Computed values

Si(100)-(2×1), with one Cl on each dimer atom, Ti atom (in I3Ti; bonded to 3 I, and to Cl of the surface) of reacted TiI4 (split into ClI3Ti (with Cl from the slab, with no bond to the surface) and I (on Si)), coverage 0.85 per nm²; HSE06 ΔSCF on r²SCAN+rVV10 geometries (remark: not checked against measurements; other products may be lower; less sure, as electrons probably drifted into a level that the hole pulls down; less sure for a transition metal in a compound); core-level Ti 2p3/2 binding-energy shift (relative to Ti bonded to 4 I in gaseous titanium tetraiodide): -0.63 eV
hydroxylated α-Al2O3(1-102), with 4.1 terminal OH and 4.1 bridging OH per nm², after replacing 8.2 OH per nm² by Br, removal of one surface atom as AlBr3(g), 1.22 nm² cell; RPBE//r²SCAN+rVV10 (remark: not checked against measurements; a rebuilt layer, which a real surface needn't reach; an upper bound; the starting surface has a lower form); removal energy (at the easiest site found, with any ligands taken from the surface): 0.68 eV
gaseous ScH2(OH), name: dihydrido(hydroxo)scandium; binary-encounter-Bethe (BEB) theory on G0W0 levels//ωB97X-D3(BJ) (remark: not checked against measurements); total electron-impact ionization cross section at 70 eV: 7.14 Å²; total electron-impact ionization cross section at 100 eV: 6.92 Å²; total electron-impact ionization cross section at 200 eV: 5.52 Å²; total electron-impact ionization cross section at 500 eV: 3.28 Å²; total electron-impact ionization cross section at 1000 eV: 2.00 Å²
reaction Ru(EtCp)2* + O* → Ru(cyclo[C(CH2CH3)CCHCHCH])(EtCp)* + OH* on Ru(10-15) precovered with 5.9 O per nm², 1.69 nm² cell; RPBE//rev-vdW-DF2 (remark: the layer rearranges into a higher form than its reference, and a lower one may exist; an adsorbate's ring lies on the surface, and has nearly left its metal; an adsorbed state may be short-lived; the search may have missed a lower arrangement of the layer); activation barrier from the separately adsorbed reactants: 2.19 eV
CoSi in P213, interstitial I, I takes a site of Si and pushes that atom out, under 1 bar of I2, if no compound forms; RPBE on rescaled r²SCAN geometries (remark: not checked against measurements; the small cell strains the interstitial, raising its energy); log10 of the solubility in I atoms per host atom (100 °C): -155.7; log10 of the solubility in I atoms per host atom (400 °C): -88.5; log10 of the solubility in I atoms per host atom (800 °C): -57.3
InGaZnO₄ (amorphous, quench rate = 3 K/ps), Ga atom (bonded to 5 O; to 4 O without the defect; 2.34 Å from the defect) at interstitial H (charge +1; as a hydroxyl; nearest metals Ga at 2.3 Å, Ga at 2.6 Å, In at 2.8 Å, Zn at 2.9 Å and In at 3.0 Å); DFT-r2SCAN (remark: not checked against measurements; a learned potential made the glass; includes a lasting rearrangement of the glass; without the cell's charged background, about 0.2 eV higher per unit of positive charge; with the core hole its sign may differ); initial-state Ga 1s binding-energy shift (relative to its element's mean in the defect-free film): 0.06 eV; initial-state Ga 1s binding-energy shift (relative to the same atom without the defect): 0.09 eV
bare monoclinic HfO2(-111), one impact of a neutral 25 eV C atom, incident along the normal, on a line that passes 0.80 Å from O 1.2 Å below the top and 1.59 Å from Hf 1.2 Å below the top, slab at 0 K; DFT-r2SCAN (remark: not checked against measurements; one trajectory, not a mean); lasting energy change (of the relaxed slab holding the C and whatever left it, at rest, over the untouched slab and the free projectile): -3.23 eV
(101) surface of α-cristobalite SiO₂ with a single-silanol density of 4.9 nm⁻², C atom (in a molecule with no bond to the surface; bonded to 3 H and Si) of intact adsorbed SiHMe(OEt)2, coverage 0.61 per nm²; PBEsol ΔSCF on r²SCAN+rVV10 geometries (remark: its lab check passed, but had no case like this); core-level C 1s binding energy (from the vacuum level of the adsorbate-free surface, calibrated to one measured line): 290.21 eV
gaseous GaH2(AsH3), name: (arsine)dihydridogallium; binary-encounter-Bethe (BEB) theory on G0W0 levels//ωB97X-D3(BJ) (remark: not checked against measurements); electron energy at the peak of the ionization cross section: 60 eV
decomposition of AlCl₃* to AlCl₂* + Cl* on the Al/Sc termination of Al₃Sc(111) in the presence of preadsorbed aluminum (16.4 atoms/nm²), 1.16 nm² cell; harmonic transition-state theory on RPBE//rev-vdW-DF2 (remark: the surface itself rearranges; an adsorbed state may be short-lived; may be too fast, as any rise to the separated fragments isn't counted; further bonds break past the saddle); log10 of the forward rate constant in s⁻¹ (200 °C): 8.4; log10 of the forward rate constant in s⁻¹ (300 °C): 9.2; log10 of the forward rate constant in s⁻¹ (400 °C): 9.8
SiH₃Cl* dissociation to SiH₂Cl* + H* on the (112) face of Si-terminated tetragonal MoSi₂ carrying 4.0 N(CH₃)₂ per nm², 1.24 nm² cell; harmonic transition-state theory on optB88-vdW//rev-vdW-DF2 (remark: the same calculation in rev-vdW-DF2 missed its lab check on clean surfaces' barriers); log10 of the forward rate constant in s⁻¹ (200 °C): 3.8; log10 of the forward rate constant in s⁻¹ (300 °C): 5.1; log10 of the forward rate constant in s⁻¹ (400 °C): 6.0; log10 of the backward rate constant in s⁻¹ (300 °C, per site at unit coverages): 2.1; log10 of the reaction probability per collision from the gas (300 °C, if the layer doesn't block it): -6.8
surface reaction CH₂CCH₂O_ads → CH₂CCH₂_ads + O_ads on single-crystal Co(0001); rev-vdW-DF2; C-O distance in the transition state (breaking bond): 1.89 Å; magnitude of the transition state's imaginary frequency (rigid slab): 418 cm-1; net Bader charge on the adsorbate in the transition state: -1.22 e; zero-point correction to the forward barrier: -0.07 eV
In-Ga-O in the amorphous phase (In:Ga at. ratio 1:5), O atom (bonded to 1 In and 2 Ga; 2.16 Å from the defect) at interstitial H (charge +1; as a hydroxyl; nearest metals Ga at 2.3 Å, In at 2.6 Å, Ga at 2.7 Å, In at 2.9 Å and In at 2.9 Å); DFT-r2SCAN (remark: not checked against measurements; a learned potential made the glass; without the cell's charged background, about 0.2 eV higher per unit of positive charge; with the core hole its sign may differ); initial-state O 1s binding-energy shift (relative to its element's mean in the defect-free film): 0.35 eV; initial-state O 1s binding-energy shift (relative to the same atom without the defect): 0.20 eV
decomposition of surface-bound MoOF₄ to surface-bound MoOF₃ and F on Mo(110) with 14.3 coadsorbed Al atoms per nm², 1.12 nm² cell; RPBE//rev-vdW-DF2; energy of the transition state relative to the gas-phase reactant: -1.83 eV; energy of the transition state less that on the clean surface, both relative to the gas: -0.19 eV
Sn impurity at the bcc W Σ5 (210)[001] symmetric tilt GB, substituting for W, 1.11 solute atoms per nm²; r²SCAN + Landauer transport (remark: this method missed its lab check on pure metals' clean boundaries; may not be converged); specific resistance added to the clean boundary's: 0.060 fΩ m²; specific resistance: 1.47 fΩ m²; mean electron reflection probability: 55.7 %; Landauer conductance per area: 0.3782 ×10¹⁵ S/m²
ZrCp(NMe2)3 adsorbed on Ge(100)-(2×1), with one OH and one H on each dimer, and every OH on the same side of the row, coverage 0.78 per nm², intact; r²SCAN+rVV10 (remark: not checked against measurements; at best metastable, as a reacted form is lower in r2SCAN+rVV10); adsorption energy (negative if bound): -1.14 eV
the reaction WO2Cl2* → WO2Cl* + Cl* on Si-terminated tetragonal WSi2(112) precovered with 7.2 H per nm², 1.24 nm² cell; optB88-vdW//rev-vdW-DF2 (remark: the same calculation in rev-vdW-DF2 missed its lab check on clean surfaces' barriers; the saddle has no imaginary mode on a rigid slab; the layer rearranges into a higher form than its reference, and a lower one may exist); energy of the transition state relative to the gas-phase reactant: -1.92 eV; energy of the transition state less that on the clean surface, both relative to the gas: 0.31 eV
AlN, Ti_Al–Be_Al center, charge -1, spin 1/2, about Cs symmetry, nucleus: Ti with 5 N at 1.91 to 2.74 Å, part of the defect and with the most spin; DD-PBE0 on HSE06 geometries (remark: transition-metal guests' couplings missed their lab check; much of the isotropic part may be the PAW potential's error; the orbital term is left out, and may be large); isotropic ⁴⁷Ti hyperfine coupling a: 39.5 MHz
beta-Si₃N₄, Ti_Si–P_Si center, charge -2, spin 1/2, about C1 symmetry, nucleus: Si with 4 N at 1.67 to 1.77 Å, 2.96 Å from the atom with the most spin; DFT-HSE06; net spin on the atom (in its Voronoi cell): 0.005 electrons; net s spin on the atom (in its PAW sphere): 0.002 electrons; net p spin on the atom (in its PAW sphere): 0.002 electrons; net d spin on the atom (in its PAW sphere): 0.001 electrons
6-atom Re cluster on the Ta(110) surface, lowest form found, unreacted with the surface; RPBE (remark: the same calculation in r2SCAN+rVV10 missed its lab check); binding energy per atom against isolated adatoms (positive if bound): 0.19 eV; energy to detach one atom as an isolated adatom: 0.52 eV; energy per atom relative to the bulk metal: 0.55 eV; binding energy per atom against free atoms (positive if bound): 6.50 eV; energy to split into adsorbed clusters of 4 and 2 atoms: 1.04 eV; energy to split into adsorbed clusters of 3 and 3 atoms: 1.00 eV
quartz-type GeO₂, Hf_Ge–Al_Ge center, charge 0, spin 1/2, about C1 symmetry, nucleus: Hf with 4 O at 1.91 to 2.03 Å, part of the defect, 2.03 Å from the atom with the most spin; PBEsol on HSE06 geometries (remark: HSE06, which gave the structure, may spread the hole too far); net spin on the atom (in its Voronoi cell): -0.004 electrons
Ga₂O₃ (amorphous), O atom (bonded to 4 Ga; 2.59 Å from the defect) at an O vacancy (charge +2; the missing O was bonded to 3 Ga; nearest metals Ga at 1.9 Å, Ga at 1.9 Å, Ga at 2.0 Å, Ga at 3.1 Å and Ga at 3.2 Å); DFT-r2SCAN (remark: not checked against measurements; a learned potential made the glass; without the cell's charged background, about 0.2 eV higher per unit of positive charge; with the core hole its sign may differ); initial-state O 1s binding-energy shift (relative to its element's mean in the defect-free film): 0.15 eV; initial-state O 1s binding-energy shift (relative to the same atom without the defect): 0.44 eV
bare Ir(111), band of the rock of CH3 bonded to Si (mixed with the antisymmetric Si-C stretch of CH3 bonded to Si; the 2nd highest in wavenumber of 3 such; 2 modes per cell) at the reacting site after the step SiMe3* → SiMe2* + Me* (earlier: SiMe3(NMe2) dissociates at its bond to NMe2), 1.0 nm² cell; rev-vdW-DF2 (remark: not checked against measurements; the product may have lower forms); infrared intensity (per cell, field normal to the surface): 0.1 km/mol
initially bare TiN(100), after adsorbing 2.8 S per nm², 0.71 nm² cell; r²SCAN+rVV10 (remark: a rebuilt layer, which a real surface needn't reach); mean Bader charge (added S bonded to 1 Ti): -0.79 e; mean S-Ti bond length (added S bonded to 1 Ti): 2.109 Å